Calculated properties

Q: What does DD-r²SCAN give for a Nb_Hf-F_i pair in monoclinic hafnium oxide [P21/c, No. 14] (lowest formation energy configuration for each q) (remark: the supercell may bias an open shell's anisotropy; not checked against measurements)?
A: The lowest eigenvalue of the elastic dipole tensor in charge state +1, with the Fermi level at the VBM (positive for lattice expansion) is -8.7 eV, the middle principal elastic dipole moment at charge +1, Fermi level at VBM (sign convention: positive expands the crystal) is -3.6 eV and the maximum principal elastic dipole, charge +1, E_F − E_VBM = 0 (positive for expansion) is 2.7 eV.